Simulation summary

Crystal & Space group & Case & Functional & Remark & Density of states within about 0.2 eV of the Fermi level [states/eV per atom] \\
\hline
tetragonal La4Y4Sc & I4/mmm & (001) face, 5.1 Å slab & DFT-PBEsol & doubtful & 2.174 \\